First-principles data

CH2CH2CH2CH2CH2CH2 ring adsorbed on Ru(10-11) | rev-vdW-DF2 | zero-point energy change on adsorption -0.08 eV | net Bader charge on the adsorbate 0.03 e | work function change on adsorption (one adsorbate per 0.93 nm²) -0.86 eV | highest harmonic wavenumber of the adsorbate 2971 cm-1